Ba5BiSbO2 (space group No. 123) by r²SCAN+rVV10 => formation energy -2.0 eV/atom